Computed values

Calculations on CHCHCCCHCH* → CHCHCCCH* + CH* on Si-terminated IrSi(011) (b < a < c) with r2SCAN+rVV10//rev-vdW-DF2 (remark: the same calculation in rev-vdW-DF2 missed its lab check) yield an activation energy from the adsorbed reactant of 1.91 eV.

Calculations on CH3Cl(ads) → CH3(ads) + Cl(ads) on Al-terminated Al3Ta(110) with optB88-vdW//rev-vdW-DF2 (remark: the same calculation in rev-vdW-DF2 missed its lab check) yield an activation energy from the adsorbed reactant of 0.56 eV and a transition-state level on the energy profile, with the gas-phase reactant as zero of 0.17 eV.

Calculations on the reaction Si(CH3)(N(C(CH3)(NCH3))(CH3))* → Me-amd* + SiCH3* on Ru(0001) (Me-amd: N,N'-dimethylacetamidinate) with optB88-vdW//rev-vdW-DF2 (remark: the same calculation in rev-vdW-DF2 missed its lab check) yield an activation energy from the adsorbed reactant of 0.24 eV.

With RPBE//rev-vdW-DF2, we obtain for the dissociation of adsorbed (CH3)3CNH into adsorbed (CH3)3CN and H on Mo(110) an activation energy from the adsorbed reactant of 0.35 eV.